{"formula": "tetragonal tin monoxide", "xc": "r2SCAN+rVV10", "lowest optical phonon frequency at Γ (imaginary shown as negative) [cm⁻¹]": 117.4}
{"formula": "GaAlB2N4", "sg": "P-42m", "xc": "DFT-PBEsol", "lowest optical phonon frequency at Γ (imaginary shown as negative) [cm⁻¹]": 272.8, "orientationally averaged electronic relative permittivity εr,∞": 5.175, "static refractive index n(0) averaged over directions": 2.275, "optical birefringence (extraordinary minus ordinary)": 0.048}